DFT results

Calculations on wolframite-type MnMoO<sub>4</sub> with r2SCAN (remark: not the ground state) yield a mean distance from the Mn site to its 6 nearest neighbours of 2.133 Å.
With r2SCAN+rVV10, we obtain for Mn2MoSeTe5 in Cm (remark: doubtful) a mean distance from the Mn site to its 6 nearest neighbours of 2.713 Å.